Simulation summary

| Compound | Symmetry | Theory | Result |
|---|---|---|---|
| ZrVFe | Imma | r²SCAN | interband ε2 (3 eV) 19; interband ε2 (5 eV) 10 |
| niobium zinc nitride (Nb3ZnN) | Cmcm, No. 63 | r²SCAN | interband ε2 (0.5 eV) 60; interband ε2 (0.75 eV) 42; interband ε2 (1 eV) 36; interband ε2 (1.25 eV) 30; interband ε2 (1.5 eV) 29; interband ε2 (2 eV) 27 |
| Ta2RhPt6 intermetallic | C2/m, No. 12 | r²SCAN | interband ε2 (0.5 eV) 69; interband ε2 (0.75 eV) 54; interband ε2 (1 eV) 44; interband ε2 (1.25 eV) 49; interband ε2 (1.5 eV) 44; interband ε2 (2 eV) 27 |
| CaCuAu4Zn2 intermetallic | R-3m, No. 166 | r²SCAN | interband ε2 (0.5 eV) 45; interband ε2 (0.75 eV) 69; interband ε2 (1 eV) 44; interband ε2 (1.25 eV) 28; interband ε2 (1.5 eV) 22; interband ε2 (2 eV) 12 |
| Sr2RuGaN | P4/mmm | r²SCAN | interband ε2 (3 eV) 3.2; interband ε2 (5 eV) 4.1 |
| ScHf2Zn intermetallic | I4/mmm, No. 139 | r²SCAN | interband ε2 (0.5 eV) 93; interband ε2 (0.75 eV) 51; interband ε2 (1 eV) 38; interband ε2 (1.25 eV) 32; interband ε2 (1.5 eV) 21; interband ε2 (2 eV) 17 |
| LaYGa2 intermetallic | Fm-3m, No. 225 | r²SCAN | interband ε2 (0.5 eV) 4.1; interband ε2 (0.75 eV) 15; interband ε2 (1 eV) 25; interband ε2 (1.25 eV) 54; interband ε2 (1.5 eV) 44; interband ε2 (2 eV) 27 |
| Zr6FeZn2 intermetallic | P-62m, No. 189 | r²SCAN | interband ε2 (0.5 eV) 96; interband ε2 (0.75 eV) 62; interband ε2 (1 eV) 42; interband ε2 (1.25 eV) 29; interband ε2 (1.5 eV) 25; interband ε2 (2 eV) 21 |
| SrCuTe2Se4 | I-42m | r2SCAN+rVV10 | interband ε2 (0.5 eV) 47; interband ε2 (0.75 eV) 56; interband ε2 (1 eV) 26; interband ε2 (1.25 eV) 15; interband ε2 (1.5 eV) 9.5; interband ε2 (2 eV) 7.0 |
| TaRh2Pt6 intermetallic | P4_2/mnm, No. 136 | r²SCAN | interband ε2 (3 eV) 24; interband ε2 (5 eV) 6.6 |
| Ca2Cu2Zn intermetallic | C2/c, No. 15 | r²SCAN | interband ε2 (0.5 eV) 120; interband ε2 (0.75 eV) 65; interband ε2 (1 eV) 41; interband ε2 (1.25 eV) 25; interband ε2 (1.5 eV) 15; interband ε2 (2 eV) 9.9 |
| Ni5Al2 intermetallic | Cccm, No. 66 | r²SCAN | interband ε2 (3 eV) 9.3; interband ε2 (5 eV) 10 |
| La2PdGa10 intermetallic | I4/mmm, No. 139 | r²SCAN | interband ε2 (0.5 eV) 119; interband ε2 (0.75 eV) 60; interband ε2 (1 eV) 34; interband ε2 (1.25 eV) 32; interband ε2 (1.5 eV) 32; interband ε2 (2 eV) 28 |
| Sr2Ag3ZnIn4 | P-4m2 | r²SCAN | interband ε2 (3 eV) 7.5; interband ε2 (5 eV) 3.7 |
| NiRh5Ga6 intermetallic | C2/m, No. 12 | r²SCAN | interband ε2 (0.5 eV) 65; interband ε2 (0.75 eV) 35; interband ε2 (1 eV) 21; interband ε2 (1.25 eV) 18; interband ε2 (1.5 eV) 15; interband ε2 (2 eV) 13 |
| CaNi | Cmcm | r²SCAN | interband ε2 (0.5 eV) 28; interband ε2 (0.75 eV) 22; interband ε2 (1 eV) 20; interband ε2 (1.25 eV) 20; interband ε2 (1.5 eV) 17; interband ε2 (2 eV) 15 |